Calculated properties

Task: estimate the vdW-DF2 result for ZrCp(NMe2)3 adsorbed on bare Ru(0001) (molecular adsorbate, areal density 0.99 nm⁻²) (remark: the same calculation in r2SCAN+rVV10 missed its lab check).
Answer: adsorption energy, negative when adsorption is favourable -1.42 eV